| Formula | Space group | Case | Theory | Remark | Result |
|---|---|---|---|---|---|
| InGaZnO4 with an amorphous structure | - | O atom (bonded to 1 Ga and 2 Zn; 3.16 Å from the defect) at interstitial H (charge -1; as a hydroxyl; nearest metals Ga at 2.6 Å, Zn at 2.6 Å, Zn at 2.7 Å, In at 3.0 Å and Ga at 3.2 Å) | LAK on r2SCAN geometries | such values missed their lab check; a learned potential made the glass; it may ionize in a larger cell; metals trap two of the electrons, and in HSE06 such forms are almost never as stable as charge +1; includes a lasting rearrangement of the glass | quadrupole coupling C_Q of ¹⁷O 4.30 MHz |
| 4H-carborundum | P6_3mc | gold incorporated on the silicon sublattice (AuSi), 4H polytype, hexagonal (h) Si site, neutral, 3 unpaired electrons | PBEsol (partly with r2SCAN force constants) + T-matrix | not checked against measurements; leaves out scattering by the defect's spin or reorientation; from a small supercell, whose images affect the defect strongly | resonant phonon-scattering frequency 2.8 THz |
| quartz (silicon(IV) oxide) | P3_221 | aluminum incorporated on the silicon sublattice complexed with carbon incorporated on the silicon sublattice (AlSi–CSi), charge 0, spin 1/2, about C1 symmetry, nucleus: Al with 4 O at 1.70 to 1.84 Å, part of the defect, 3.62 Å from the atom with the most spin | HSE06 hybrid DFT | the isotropic part lacks core polarization | principal ²⁷Al hyperfine value (smallest in size) -0.64 MHz; principal ²⁷Al hyperfine value (middle in size) 0.67 MHz; principal ²⁷Al hyperfine value (largest in size) -0.69 MHz |
| slab model of the orthorhombic Pca21 Hf0.5Zr0.5O2 (010) surface (free-standing, 2 cation layers) | - | polar axis c, Hf and Zr in alternate planes, bare | PBEsol on r2SCAN+rVV10 geometries | not checked against measurements; the film left that phase as it relaxed, and what it became depends on the search | excess energy per surface area (mean of both faces, relative to the crystal) 1.585 J/m²; energy relative to the bulk monoclinic (P21/c) phase 1368.9 meV per cation; magnitude of the difference between its faces' vacuum levels 0.00 eV |
| TaCl5(ads) → TaCl4(ads) + Cl(ads) on Si-terminated TaSi2(10-12) | - | - | RPBE//rev-vdW-DF2 | - | activation barrier from the adsorbed reactant 0.24 eV; energy of the transition state relative to the gas-phase reactant 0.18 eV |
| amorphous ternary oxide containing indium and gallium in a mole ratio of 1 to 5 | - | O atom (neighbours Ga at 1.83 Å (which has 4 O), Ga at 1.90 Å (4 O), In at 2.16 Å (5 O); 2.46 Å from the defect) at an O vacancy (charge +1; the missing O was bonded to 1 In and 2 Ga; nearest metals Ga at 2.1 Å, In at 2.1 Å, Ga at 2.6 Å, Ga at 2.9 Å and Ga at 3.4 Å) | HSE06 on r2SCAN geometries | a learned potential made the glass; it may ionize in a larger cell; this form is never the stable one in HSE06 | net s spin on the atom (in its PAW sphere) 0.018 electrons; net p spin on the atom (in its PAW sphere) 0.040 electrons |
| (0001) LaF3 surface | - | reaction La* + 3 F* + 2 Ga(NMe2)3(g) → La vacancy + LaF(NMe2)2(g) + 2 GaF(NMe2)2(g) at a top La atom (originally bonded to 9 F), 1.33 nm² cell | r2SCAN+rVV10 | this method missed its lab check on which materials etch | overall reaction energy per atom removed 7.87 eV |
| bond scission of MoBr⁺ in vacuum leading to separated Mo⁺ and Br | - | - | ωB97M-V//ωB97X-D3(BJ) | not checked against measurements; includes a large, rough spin-orbit shift | dissociation energy at 0 K 2.17 eV |
| wurtzite ZnO | P63mc | interstitial N, charge +1, spin 1, about Cs symmetry, nucleus: O with 4 Zn at 1.92 to 1.98 Å, 2.95 Å from the atom with the most spin, mean of 2 alike | r2SCAN on HSE06 geometries | in a test radical the isotropic part was over 25% off the all-electron value | isotropic ¹⁷O hyperfine coupling a -5.87 MHz; axial ¹⁷O hyperfine coupling b (A∥ = a + 2b) -2.50 MHz |
| bare Ru(0001) | - | band of the bend of CH bonded to two C and Ru (mixed with the C-C stretch of CH bonded to two C and Ru; the 2nd highest in wavenumber of 7 such; one mode per cell) at the reacting site after the step aniline → NHPh* + H* (aniline dissociates at a bond to H), 1.0 nm² cell | GGA-PBEsol | such values missed their lab check in r2SCAN+rVV10; the product may have lower forms | harmonic wavenumber 1318 cm-1 |
| gaseous GaF(CH3)2 | - | - | rev-vdW-DF2//r2SCAN+rVV10 | only r2SCAN+rVV10 has a lab check's verdict | dimerisation energy (per dimer, negative if bound) -1.49 eV |
| aqueous conversion of [Ti(OH)3(H2O)3]⁺ (distorted octahedral, singlet) to [Ti(OH)3(H2O)2]⁺ (trigonal bipyramidal, singlet) | - | balanced by liquid water | PBE0-D3(BJ)/SMD//B3LYP-D4 with no outer waters | not checked against measurements | standard Gibbs energy change at 25 °C 12.7 kJ/mol |
| OH-terminated amorphous TiO2 (4.1 OH nm⁻²) | - | reaction RuCpEt(CO)2 → Ru(C5H5)Et(CO)* + CO (RuCpEt(CO)2 = dicarbonyl(cyclopentadienyl)(ethyl)ruthenium), 1.46 nm² cell | r2SCAN+rVV10 | this method missed its lab check on barriers; one patch of a glass that a learned potential made | activation barrier (from the adsorbed state) 2.16 eV; transition-state energy (relative to the separated reactants) 1.19 eV |
| diamond cubic Si | Fd-3m | Mo on Si's site, charge 0, spin 1, about Td symmetry, nucleus: Si with 3 Si at 2.35 Å and 1 Mo at 2.45 Å, 2.45 Å from the atom with the most spin, mean of 4 alike | HSE06 hybrid DFT | the isotropic part lacks core polarization | principal ²⁹Si hyperfine value (smallest in size) 35.0 MHz; principal ²⁹Si hyperfine value (middle in size) 35.0 MHz; principal ²⁹Si hyperfine value (largest in size) 41.3 MHz |
| gas-phase reaction CH3CH(CH3)CHC(CH3)CH3 → Hdmpd + H2 | - | Hdmpd: 2,4-dimethyl-1,3-pentadiene | optB88-vdW//PBE0-D3(BJ) | not checked against measurements | reaction enthalpy at 298 K 97.8 kJ/mol |
| F_O defect in a-In-Zn-O (In/Zn = 1/5) | - | at an O site originally bonded to Zn at 1.98 Å, Zn at 2.01 Å, In at 2.16 Å, In at 2.23 Å | HISS | a learned potential made the glass; not checked against measurements; one site in one model | reaction energy of filling the O vacancy (negative if favourable) (from ½F2, charge 0 when empty and +1 when filled, Fermi level at the conduction band minimum) -4.71 eV; reaction energy of filling the O vacancy (negative if favourable) (from ½F2, charge +2 when empty and +1 when filled, Fermi level at the conduction band minimum) -5.42 eV |
| MoO2Cl2 on the 2×1 reconstructed Ge(100) surface terminated by one H per dimer atom | - | coverage 0.78 per nm², reacted: its Mo on 1 Ge, 1 of its O on 1 Ge, inserted into a surface bond, and in the surface 1 Ge-Ge bond opened | rev-vdW-DF2//r2SCAN+rVV10 | not checked against measurements; other products may be lower | reactive adsorption energy from the gas (negative if exothermic) -0.39 eV |
| one Ir adatom on free-standing monolayer 1H-MoS2 with a 21.8° pentagon-heptagon tilt boundary containing S-S bonds | - | - | HSE06+rVV10 on r2SCAN+rVV10 geometries | the same calculation in r2SCAN+rVV10 missed its lab check | binding energy (at its deepest site, against the free atom, positive if bound) 8.19 eV; energy relative to an adatom on the pristine sheet (at its deepest site) -5.16 eV |
| zircon-type hafnium(IV) silicate | - | titanium incorporated on the hafnium sublattice complexed with a hydrogen interstitial (Ti_Hf–H_i), charge +1, C1 symmetry, local vibrational mode: the 2nd highest of 4, a bend or wag of H across its bond to O | PBEsol at r2SCAN's lattice | may lie within the host's longitudinal optical band | harmonic wavenumber 1122 cm-1 |
| CH2* dissociation into CH* and H* on the Si-terminated C49-TiSi2(021) surface (a < c < b) | - | - | harmonic transition-state theory on rev-vdW-DF2 | this method missed its lab check on barriers | log10 of the forward rate constant in s⁻¹ (200 °C) 6.2; log10 of the forward rate constant in s⁻¹ (300 °C) 7.3; log10 of the forward rate constant in s⁻¹ (400 °C) 8.2; log10 of the backward rate constant in s⁻¹ (300 °C, per site at unit coverages) 3.6 |
| Mo (molybdenum) | Im-3m | Mo-site Sc at the energy barrier top for 1/2[1-11] shear on (110) | RPBE on r2SCAN geometries | not checked against measurements | segregation energy (on the site nearest the fault plane, negative if bound) -0.203 eV |
| the gas-phase ligand exchange MoI4 + AlH(CH3)2 → MoHI3 + Al(CH3)2I | - | - | r2SCAN-D4//ωB97X-D3(BJ) | not checked against measurements | reaction enthalpy at 298 K -28.9 kJ/mol |
| the gas-phase ion-pair formation e⁻ + CpH → Cp⁺ + H⁻ + e⁻ | - | parent molecule: cyclopentadiene | B2GP-PLYP-D3(BJ)//ωB97X-D3(BJ) | not checked against measurements | thermochemical threshold energy at 0 K 11.08 eV |
| hydroxylated monoclinic ZrO2 (-111) surface with a bridging OH density of 4.5 nm⁻² | - | full inhibitor layer of trimethoxy(propyl)silane (bound by Si(nPr)(OMe)3 + H* → SiC5H13O2* + CH4O), 1.33 nm² cell, 2.3 molecules per nm² | rev-vdW-DF2//r2SCAN+rVV10 | r2SCAN+rVV10 missed its lab check on layers' densities and losses; sensitive to the site | mean reaction energy per molecule -1.55 eV; reaction energy of putting back the most weakly held molecule -1.65 eV |
| P21/c monoclinic phase of HfO2 with Dy dopants at 12.5% of cation sites and charge-neutralizing O vacancies at 3.12% of sites | - | stress-free, one quasi-random Hf28Dy4O62 cell | r2SCAN+rVV10 | - | density 9.842 g/cm³; effective polar phonon frequency 334 cm-1 |
| amorphous In-Ga-Zn-O (In:Ga:Zn = 1:3:6) | - | O atom (bonded to 2 Ga and 1 Zn; 3.01 Å from the defect) at an O vacancy (charge +2; the missing O was bonded to 1 In, 2 Ga and 1 Zn; nearest metals Zn at 2.3 Å, In at 2.6 Å, Ga at 2.8 Å, Ga at 2.9 Å and Ga at 3.1 Å) | HSE06 on r2SCAN geometries | such values missed their lab check; a learned potential made the glass | quadrupole coupling C_Q of ¹⁷O 5.51 MHz |
| the gas-phase dissociative ionization e⁻ + Zr(OMe)4(NH3) → Zr(OMe)4 + NH3⁺ + 2 e⁻ | - | - | ωB97M-V//ωB97X-D3(BJ) | not checked against measurements | thermochemical threshold energy at 0 K 10.65 eV |
| amorphous In-Ga-Zn-O (In:Ga:Zn = 1:2:1) | - | O atom (neighbours Ga at 1.81 Å (which has 4 O), Zn at 1.95 Å (4 O), In at 2.28 Å (4 O); 3.19 Å from the defect) at an O vacancy (charge 0; the missing O was bonded to 1 In and 2 Ga; nearest metals Ga at 1.4 Å, In at 1.7 Å, Ga at 2.9 Å, Zn at 3.3 Å and Ga at 3.4 Å), 1 eV broadening, energy scale calibrated to ZnO's measured peak | LAK with a full core hole on r2SCAN geometries | not checked against measurements; a learned potential made the glass | peak cross-section of the O K-edge absorption (1st of 2 peaks) 1.08 Mb; peak cross-section of the O K-edge absorption (2nd of 2 peaks) 0.41 Mb |
| Ir (iridium) | Fm-3m | vacancy-assisted sodium migration, on Ir's site, paired with a vacancy of Ir | PBEsol on r2SCAN geometries | the same calculation in r2SCAN missed its lab check on differences between solutes | activation energy of diffusion with equilibrium vacancies 4.46 eV; activation energy of diffusion at a fixed vacancy concentration 2.62 eV |
| MoP | P-6m2 | interstitial H, under 1 bar of H2, if no compound forms | RPBE on rescaled r2SCAN geometries | not checked against measurements | log10 of the solubility in H atoms per host atom (100 °C) -13.2; log10 of the solubility in H atoms per host atom (400 °C) -9.0; log10 of the solubility in H atoms per host atom (800 °C) -7.0 |
| gaseous MoOCl(OtBu)⁺ | - | doublet, cation of: (tert-butoxo)chlorooxomolybdenum | ωB97X-D3(BJ) | - | Hirshfeld spin population on the Cl atom 0.03; Hirshfeld spin population on the tert-butoxo ligand 0.04 |
| an extra Na atom in amorphous WO3 | - | charge +1, Fermi level at mid-gap, mean over cells' lowest sites | DD-PBE0 on r2SCAN geometries | not checked against measurements; a learned potential made the glass | solution energy (against a free Na atom) -5.85 eV |